silylated SiO2 (α-cristobalite, (101) face) with 2.4 –OSi(CH₃)₃ and 2.4 residual OH per nm², O atom (in a molecule with no bond to the surface; bonded to H and C; donating an H bond to O) of intact adsorbed CF3COOH, coverage 0.61 per nm² | HSE06 ΔSCF on r2SCAN+rVV10 geometries (remark: its lab check passed, but had no case like this; one of several forms of this termination; at best metastable, as a reacted form is lower) | E_B(O 1s) (adsorbate-free surface E_vac = 0, calibrated to one experimental line) 539.28 eV | O 1s core-level shift with respect to the substrate line 2.05 eV